{"compound": "Rb8SnO6", "space_group": "P63cm", "method": "r2SCAN", "density ρ [g/cc]": 4.08, "energy above the lowest-energy combination of other phases [meV per atom]": 21, "E_coh [eV atom⁻¹]": 3.13}
{"compound": "Ti2SnO6", "space_group": "P4_2/mnm, #136", "method": "r2SCAN", "density ρ [g/cc]": 5.22, "energy above the lowest-energy combination of other phases [meV per atom]": 39, "E_coh [eV atom⁻¹]": 6.10}